Calculated properties

With ωB97M-V//ωB97X-D3(BJ), we obtain for the gas-phase ion-pair formation e⁻ + Ti(SiCl3)Cl3 → TiCl3⁻ + SiCl3⁺ + e⁻ (remark: not checked against measurements; far from the other functionals) a thermochemical threshold energy at 0 K of 7.23 eV.
With B2GP-PLYP-D3(BJ)//ωB97X-D3(BJ), we obtain for the gas-phase ion-pair formation e⁻ + Ir(C5Me5)(C2H4)2 → Ir(C2H4)2⁻ + C5Me5⁺ + e⁻ (remark: not checked against measurements) a thermochemical threshold energy at 0 K of 10.07 eV.
Calculations on the gas-phase dissociative electron attachment e⁻ + SiClBr2 → SiBr2⁻ + Cl with ωB97M-V//ωB97X-D3(BJ) (remark: not checked against measurements) yield a thermochemical threshold energy at 0 K of 1.41 eV.
Calculations on the gas-phase dissociative electron attachment e⁻ + Ru(cod) → Ru⁻ + cod (cod: 1,5-cyclooctadiene) with B2GP-PLYP-D3(BJ)//ωB97X-D3(BJ) (remark: not checked against measurements; an atom's spin-orbit lowering may be too small) yield a thermochemical threshold energy at 0 K of 2.56 eV.
With B2GP-PLYP-D3(BJ)//ωB97X-D3(BJ), we obtain for dissociative electron capture by gaseous TeOCl to give TeCl⁻ and atomic oxygen (remark: not checked against measurements) a thermochemical threshold energy at 0 K of 1.28 eV.
Calculations on the WCl<sub>3</sub>Br⁺ + Br + 2e⁻ channel in electron ionization of gaseous WCl<sub>3</sub>Br<sub>2</sub> with B2GP-PLYP-D3(BJ)//ωB97X-D3(BJ) (remark: not checked against measurements) yield a thermochemical threshold energy at 0 K of 10.18 eV.
Calculations on the gas-phase dissociative ionization e⁻ + NHtBu → (CH3)2CNH + CH3⁺ + 2 e⁻ (parent molecule: tert-butylaminyl radical) with r2SCAN-D4//ωB97X-D3(BJ) (remark: not checked against measurements) yield a thermochemical threshold energy at 0 K of 10.72 eV.
Calculations on the gas-phase dissociative electron attachment e⁻ + NiPr2 → NiPr⁻ + iPr (parent molecule: diisopropylaminyl radical) with ωB97M-V//ωB97X-D3(BJ) (remark: not checked against measurements) yield a thermochemical threshold energy at 0 K of 2.81 eV.
With ωB97M-V//ωB97X-D3(BJ), we obtain for the EI fragmentation ZrCl<sub>4</sub>(PH<sub>3</sub>) + e⁻ → [PH<sub>3</sub>]⁺ + ZrCl<sub>4</sub> + 2e⁻ (gas phase) (remark: not checked against measurements) a thermochemical threshold energy at 0 K of 10.22 eV.
Calculations on the gas-phase dissociative ionization e⁻ + ZrCl3(SMe) → ZrCl2(SMe) + Cl⁺ + 2 e⁻ with ωB97M-V//ωB97X-D3(BJ) (remark: not checked against measurements) yield a thermochemical threshold energy at 0 K of 17.95 eV.
With ωB97M-V//ωB97X-D3(BJ), we obtain for dissociative electron capture by gaseous CHF<sub>2</sub>Cl to give CHFCl⁻ and atomic fluorine (remark: not checked against measurements) a thermochemical threshold energy at 0 K of 3.91 eV.
Calculations on the gas-phase ion-pair formation e⁻ + MeCN → CH2CN⁺ + H⁻ + e⁻ (parent molecule: acetonitrile) with r2SCAN-D4//ωB97X-D3(BJ) (remark: not checked against measurements) yield a thermochemical threshold energy at 0 K of 13.56 eV.